transition-state theory on r2SCAN+rVV10 (no better than guessing on published processes) run on bare TiN(100) versus amorphous SiO2 with 4.1 OH per nm², initial uptake of tricarbonyl(trimethylenemethane)ruthenium after the inhibitor butyltrihydroxysilane (100 Pa; a layer with a one-molecule gap in each cell wherever it stays), precursor at 10 Pa (remark: this method missed its lab check on sticking probabilities; first steps on ideal surfaces, not a film's selectivity; one patch of a glass that a learned potential made; the limits are for a further step that takes 1 s or no time; the reference surface relaxed to a lower form; the slab has a lower form; this approach missed its lab check on selectivity; uptake on SiO2 may be too high; uptake on TiN(100) may be too low) finished: lower bound on log₁₀(r_TiN(100)/r_SiO₂) at 150 °C = -37.0, lower bound on log₁₀(r_TiN(100)/r_SiO₂) at 250 °C = -30.1, lower bound on log₁₀(r_TiN(100)/r_SiO₂) at 350 °C = -25.3, log10(r_TiN(100)/r_SiO₂) upper bound (150 °C) = -34.9, log10(r_TiN(100)/r_SiO₂) upper bound (250 °C) = -25.9, log10(r_TiN(100)/r_SiO₂) upper bound (350 °C) = -19.8